Crystal  Space group  System  Functional  Remark  Result  lab value
Y₂O  #186  -  MACE-MPA-0 (machine-learned potential)  -  cell volume per atom 20.6 Å^3/atom  -
La₃CaAu  #221  -  vdW-DF-cx  -  cell volume per atom 39.8 Å^3/atom  -
InGa₅N₆  #156  -  DFT-r2SCAN  -  lowest Γ-point phonon frequency excluding acoustic modes (imaginary reported as negative) 62.87 cm-1; direction-averaged lattice contribution to the thermal conductivity at 300 K 92.03 W m-1 K-1; in-plane (⊥ c) lattice thermal conductivity at 300 K 113.3 W m-1 K-1; average lattice thermal conductivity of the isotopically pure crystal at 300 K 107.0 W m-1 K-1  -
Fr₂Ga₂P₂O  #12  -  DFT-HSE06  -  formation energy -0.83 eV/atom  -
Mg₃Ge₂CN₆  #12  -  TPSS  -  calculated E_gap 1.64 eV  -
CsCu₂VS₄  #40  -  optB88-vdW  -  hole effective mass (harmonic mean over directions) 1.592 m0  -
α-SnS  -  under an applied pressure of 1 GPa  DFT-HSE06  -  calculated minimum direct energy gap 1.499 eV  SnS (orthorhombic, Pnma) at ambient pressure: smallest direct gap 1.3 eV
Sn2Mo2CGe3  Pmm2  -  AM05  doubtful: it includes the strain energy of another functional's geometry  formation energy 0.67 eV/atom  -
TaCoRh  #12  under biaxial strain of -1% in the (001) plane  DFT-r2SCAN  -  lowest Γ-point phonon frequency excluding acoustic modes (imaginary reported as negative) 112.4 cm-1  -
LuCoIrGe₂  #119  under biaxial strain of -0.75% in the (001) plane  DFT-PBEsol  -  electronic density of states near the Fermi level (within about 0.2 eV) 0.410 states/eV per atom; strain energy per atom 1.515 meV/atom; average in-plane stress (tensile positive) -2.048 GPa  -
AlTeSe  #1  -  DFT (LDA)  -  formation energy -0.47 eV/atom  -
ordered SnS₀.₂₅Se₀.₇₅  #47  keeping the Pb₄SSe₃ lattice  DFT-HSE06  without LO-TO splitting  highest-frequency Γ mode without LO–TO splitting 160 cm-1  -